Computed values

According to r2SCAN+rVV10, Pbca ZnSb(010) on Pn-3m Cu2O(110) has a minimum distance across the interface d_min of 1.99 Å.
At the r2SCAN+rVV10 level, P6/mmm YSi2(11-20) on I41/a HfGeO4(112) shows a minimum distance across the interface d_min of 1.65 Å and an interface dipole Δ of -1.06 eV.
According to r2SCAN+rVV10, Fm-3m Al(100) on P-43m Cu3VSe4(100) has a minimum distance across the interface d_min of 2.49 Å.
At the r2SCAN+rVV10 level, Au₂O₃(110) with a hexagonal C(0001) overlayer shows a minimum distance across the interface d_min of 1.44 Å and an interface dipole Δ of -1.71 eV.
At the r2SCAN+rVV10 level, OsP₂(010) with a FeCo(110) overlayer shows a minimum distance across the interface d_min of 2.15 Å and an interface dipole Δ of -0.0363 eV.
At the r2SCAN+rVV10 level, Pnma Pd3B(001) on F-43m InSb(110) shows a minimum distance across the interface d_min of 2.61 Å and an interface dipole Δ of 0.658 eV.
According to r2SCAN+rVV10, KLaO₂(101̄4) with an Au(111) overlayer, coincidence cell 2 has a minimum distance across the interface d_min of 2.22 Å and an interface dipole Δ of 2.32 eV.
According to r2SCAN+rVV10, P21/c Mg3P2O8(011) on I-42d SiO2(100) has a minimum distance across the interface d_min of 1.63 Å.
At the r2SCAN+rVV10 level, P-3m1 Ta2C(10-10) on Pbca HfO2(010) shows a minimum distance across the interface d_min of 1.56 Å and an interface dipole Δ of 1.28 eV.
According to r2SCAN+rVV10, Si(111) with an As₂Te₃(100) overlayer, coincidence cell 3 has a minimum distance across the interface d_min of 2.39 Å.
At the r2SCAN+rVV10 level, SrAgP(0001) with a RuAl(110) overlayer, coincidence cell 3 shows a minimum distance across the interface d_min of 2.23 Å and an interface dipole Δ of 0.539 eV.
At the r2SCAN+rVV10 level, La₂Hf₂O₇(110) with a SrMg(110) overlayer shows a minimum distance across the interface d_min of 1.99 Å and an interface dipole Δ of 0.804 eV.
At the r2SCAN+rVV10 level, P21/c MoO2(010) on R-3m Bi2Se3(0001) shows a minimum distance across the interface d_min of 3.03 Å and an interface dipole Δ of 0.422 eV.
At the r2SCAN+rVV10 level, InGaAs₂(100) [zincblende (110)] with a Ti₈C₅(011̄2) overlayer shows a minimum distance across the interface d_min of 2.16 Å and an interface dipole Δ of -0.612 eV.
At the r2SCAN+rVV10 level, BaAl₂Te₄(100) with a Pd(100) overlayer shows a minimum distance across the interface d_min of 2.40 Å and an interface dipole Δ of 0.977 eV.
According to r2SCAN+rVV10, Ga₂AsP(100) [zincblende (110)] with a PtTe(0001) overlayer has a minimum distance across the interface d_min of 2.99 Å and an interface dipole Δ of -0.176 eV.